DFT results

gold (Au) (space group Fm-3m, cubic), N_{i} diffusion by r2SCAN+rVV10 on rescaled r2SCAN geometries (remark: the same calculation in r2SCAN missed its lab check on diffusivities) => classical energy barrier to three-dimensional migration (no ZPE) 0.68 eV, ZPE-corrected 3D migration barrier (ZPE from r2SCAN) 0.65 eV